Calculated properties

Q: What does r2SCAN give for interstitial F in cubic Y2O3 (Ia-3) (remark: the guest may have taken a host atom's site)?
A: The d_min(F–Y), q = +1 is 2.31 angstrom.